Calculated properties

At the rVV10 level, triclinic C28H30O2S2 (space group P-1) (under 3 GPa pressure) (remark: doubtful: the cell isn't fully relaxed) shows an electron effective mass of 1.18 m_e.